PtCuAl₄ (#97) was studied in revPBE (remark: doubtful: it includes the strain energy of another functional's geometry), where its E_form equals -0.39 eV/atom.
Within PBEsol, ordered Mg₀.₅Zn₁.₅Sn₀.₅Si₀.₅O₄ (#160) is found to have an E_form of -1.92 eV/atom.
ScVSn2 (Pmn21) was studied in LDA (remark: doubtful: it includes the strain energy of another functional's geometry), where its E_form equals -0.14 eV/atom.
Within MACE-MPA-0 (machine-learned potential), SnTiO₄ (#47) is found to have an E_form of -2.47 eV/atom.
Within revPBE, WGeSi (Cmmm) (remark: doubtful: it includes the strain energy of another functional's geometry) is found to have an E_form of -0.06 eV/atom.
Within PBEsol, alpha-Ga₂O₃ (#167) (remark: doubtful: it includes the strain energy of another functional's geometry) is found to have an E_form of -1.95 eV/atom. As measured, Ga2O3 (C2/m) has a formation enthalpy of -1079 kJ/mol.
A 2D form of ordered Hf₀.₅Zr₀.₅Se₀.₅S₁.₅ was studied in PBEsol, where its E_form equals -1.51 eV/atom.
GeSiO4 (C2) was studied in RPBE (remark: doubtful: it includes the strain energy of another functional's geometry), where its E_form equals -2.09 eV/atom.
Within r2SCAN, RuPdGeSi (#4) is found to have an E_form of -0.40 eV/atom.
Within r2SCAN, V₆Bi₃Sb (#160) is found to have an E_form of 0.05 eV/atom.
Within PBE, Rh₃Te₂ (#63) (remark: doubtful: it includes the strain energy of another functional's geometry) is found to have an E_form of -0.06 eV/atom.
Within LDA, MgPb₄SnSe₄S₂ (#10) is found to have an E_form of -0.71 eV/atom.